First-principles data

Sc$_2$Zr$_2$O$_7$ (space group C2/m), (110) surface plane, 10.6 Å thick film | DFT-PBEsol | ionisation energy 6.9 eV
BaMgF4 (space group Cmc21), (010) surface, 21.9 Å film | DFT (r2SCAN) | ionisation energy 8.5 eV
ordered GaAs$_{0.8}$Sb$_{0.2}$ (space group I$\bar{4}$), (100) surface plane, 18.2 Å thick film | hybrid DFT (HSE06) | ionisation energy 4.9 eV
SrZnO$_2$ (strontium zincate) (space group Pnma), (100) surface plane, 14.5 Å thick film | hybrid DFT (HSE06) | ionisation energy 5.9 eV
BaTiO$_3$ (barium titanium oxide) (space group C2/c), (001) surface plane, 11.9 Å thick film | HISS | ionisation energy 7.1 eV
La$_2$NBi (space group P4/nmm), (100) surface plane, 7.2 Å thick film | BEEF-vdW | ionisation energy 3.2 eV
GaAl3PSb3 (space group R3m), (11-20) surface, 4.2 Å film | DFT-PBEsol | ionisation energy 5.3 eV
TlCO2H (space group Pnna), (001) surface, 11.7 Å film | GAM | ionisation energy 6.2 eV
LiZnCl$_3$, neutral Cl vacancy defect (VCl) (2-fold site) in a sheet, 40-atom supercell | DFT (LDA) | ionisation energy 6.0 eV
TlCoBiCl$_6$ (space group P312), (11$\bar{2}$0) surface plane, 6.7 Å thick film | DFT-PBEsol | ionisation energy 6.1 eV
ZnGa4As4S (space group R3m), (11-20) surface, 7.9 Å film | DFT (r2SCAN) | ionisation energy 5.3 eV
ordered CdS$_{0.4}$Te$_{0.6}$ (space group Imm2), (100) surface plane, 4.4 Å thick film | DFT (LDA) | ionisation energy 5.8 eV
In$_3$AsSSe$_2$ (space group Pmn2$_1$), (100) surface plane, 6.2 Å thick film | r2SCAN+D3(BJ)-ATM | ionisation energy 5.8 eV
MgCd$_3$S$_2$Se$_2$ (space group R3m), (11$\bar{2}$0) surface plane, 6.3 Å thick film | r2SCAN+D3(BJ)-ATM | ionisation energy 6.0 eV
InAl3As3Sb (space group P3m1), (11-20) surface, 4.2 Å film | DFT-PBEsol | ionisation energy 5.5 eV
HfSeTe (space group Pm), free-standing 2D crystal, 1L | HSE12s | ionisation energy 5.1 eV
CaO (calcia) (space group P6$_3$/mmc), (10$\bar{1}$1) surface plane, 8.3 Å thick film | hybrid DFT (HSE06) | ionisation energy 6.0 eV
NbVO$_5$ (space group P4/nmm), (100) surface plane, 16.9 Å thick film | DFT (r2SCAN) | ionisation energy 7.7 eV
SrSiV$_2$O$_8$ (space group P$\bar{3}$), (10$\bar{1}$0) surface plane, 4.6 Å thick film | DFT-PBEsol | ionisation energy 7.3 eV
YAl$_3$O$_6$, (100)-cut slab, slab thickness of about 10 Å, surface indexed in the ordered cell | DFT (r2SCAN) | ionisation energy 5.3 eV
GdNbO4 (space group C2/c), (010) surface, 16.5 Å film | hybrid DFT (HSE06) | ionisation energy 8.1 eV
Na$_3$Ca$_2$TaO$_6$ (space group Fddd), (001) surface plane, 9.8 Å thick film | DFT (r2SCAN) | ionisation energy 3.9 eV
MgMoO$_4$ (magnesium molybdate) (space group C2/c), free-standing 2D crystal, 1L | MGGAC | ionisation energy 8.7 eV
Mn$_2$Ga$_2$Se$_5$ (space group P$\bar{3}$m1), free-standing 2D crystal, 1L | DFT (r2SCAN) (remark: not the ground state) | ionisation energy 4.1 eV
BaPdO$_3$ (space group P6$_3$mc), (10$\bar{1}$0) surface plane, 19.6 Å thick film | hybrid DFT (HSE06) | ionisation energy 4.9 eV
ordered Mg$_{0.5}$Zn$_{0.5}$Te (space group Pnma), (100) surface plane, 11.2 Å thick film | HLE16 | ionisation energy 6.7 eV
CaPtP (space group Pmc2$_1$), (110) surface plane, 7.7 Å thick film | DFT (r2SCAN) | ionisation energy 3.4 eV
LaMnSbO6 (space group P312), (11-20) surface, 7.7 Å film | TASK | ionisation energy 6.2 eV
ZrSn$_3$Se$_8$ (space group P2/m), free-standing 2D crystal, 1L | HSE06+D3 | ionisation energy 6.6 eV
La$_2$Hf$_2$O$_5$Se$_2$ (space group I4/mmm), (101) surface plane, 8.0 Å thick film | r2SCAN+rVV10 | ionisation energy 4.2 eV
MgPbF$_6$ (space group R$\bar{3}$), (11$\bar{2}$0) surface plane, 10.6 Å thick film | HSE12 | ionisation energy 11.3 eV
BaBe$_2$N$_2$ (space group I4/mcm), (101) surface plane, 9.3 Å thick film | TASK | ionisation energy 2.8 eV